InAlSnO5 [P2/m] / r²SCAN+rVV10 / theoretical density: 6.32 g cm⁻³ / energy above the convex hull of competing phases: 37 meV/atom / cohesive energy (E_coh): 5.36 eV atom⁻¹
CuO [C2/c] / r²SCAN+U / theoretical density: 6.81 g cm⁻³; vs experimental value: CuO (tenorite, C2/c): density = 6.4 g/cm³
CaPtOF₂ [Pmm2] / PET-OMat, harmonic, on a structure that the potential relaxed and DFT didn't / lowest Γ-point optical phonon frequency from a machine-learned potential (negative if imaginary): 21 cm-1 / highest Γ-point phonon frequency without LO-TO splitting (machine-learning potential): 675 cm-1 / lowest vibrational wavenumber among modes that double the unit cell (machine-learned force field, negative when imaginary): 8 cm-1 / imaginary soft-mode frequency from an ML potential (most negative value, 0 if none): 0 cm-1 / phonon ω_max (MLIP): 684 cm-1 / average vibrational frequency calculated with a machine-learned force field: 269 cm-1
Y2Fe2Al [Immm] / r2SCAN meta-GGA / V/N: 20.0 Å³ per atom
CuGa₃O₅ [P2₁] / r2SCAN meta-GGA / calculated E_g^dir: 1.30 eV
Be₄AlHC₂O [P6₃mc] / HSE06 hybrid DFT / calculated band gap E_g: 2.36 eV
LiPaUO6 [P3112] / DD-r²SCANH with spin-orbit coupling / calculated band gap E_g: 3.30 eV
LaV₃O₆ [C2/m] / r²SCAN+U / magnetization M: 0.00 μ_B/atom
Ag₃ZnFe₃F₁₄ [R3̄m] / r2SCAN meta-GGA / stabilisation energy of the lowest-energy order found (collinear or non-collinear) with respect to the candidate's own magnetic order: 10.2 meV per magnetic atom / noncollinear stabilization energy with the crystal structure held fixed: 10.7 meV per magnetic atom / relative spin angle θ for the closest neighbors that are not collinear: 120 degrees / energy gain of noncollinear order over the lowest collinear state: 10.2 meV per magnetic atom / stabilisation energy of non-coplanar magnetic order with respect to the lowest-energy planar or collinear order: 0.0 meV per magnetic atom / stabilisation of the most favourable collinear or non-collinear magnetic structure with respect to FM: 80 meV per magnetic atom
SmCrS₃ [Pnma] / r²SCAN linear response / magnon bandwidth from linear-response theory: 66 meV / linear-response Curie–Weiss temperature Θ_CW: -48 K / spin-wave velocity v_sw from linear-response theory: 13.4 km s⁻¹ / T_N^MFA (linear response): 261 K
HfFe₄Al₈ [I4/mmm] / r2SCAN meta-GGA / theoretical density: 5.67 g cm⁻³ / energy above the convex hull of competing phases: -38 meV/atom / cohesive energy (E_coh): 4.50 eV atom⁻¹ / total density of states (TDOS) at E_F: 0.40 per eV per atom
SrAcFePaO6 [Pc] / r²SCAN+U / rigidity modulus: 42 GPa / Young's modulus: 113 GPa